First-principles data

We ran r2SCAN on a neutral H interstitial in Nb2SSe3 (space group P-6m2) (36-atom cell) (remark: doubtful) and found that its density of states within about 0.4 eV of the Fermi energy is 0.614 states/eV per atom.